Computed values

## β-Si3N4(0001) terminated with 6.0 NH2 and 6.0 NH groups per nm², reaction N-H* + SiMe2Cl2 → N-SiMe2Cl* + HCl (first ligand exchange), cell area 1.50 nm²
HSE06-D3(BJ)//r2SCAN+rVV10 results
remark: not checked against measurements; other bonds change too
reaction energy (from the separated reactants to the separated products): -0.09 eV
reaction energy (from the separated reactants to the adsorbed products, before desorption): -1.21 eV
desorption energy of the gaseous product: 1.12 eV